DFT results

HSE gives CsLiHg4Bi2 (space group P3m1) a calculated electronic band gap of 0.00 eV.
PBEsol+D3(BJ) gives BiF3 (space group P6_3/mmc, No. 194) a calculated electronic band gap of 5.24 eV.
HSE gives SrB2PtO6 (space group R-3, No. 148) (under biaxial strain of -1.2% in the (0001) plane) a calculated electronic band gap of 4.16 eV.
r²SCAN gives W3Si4 (space group I4/mmm) a calculated electronic band gap of 0.00 eV.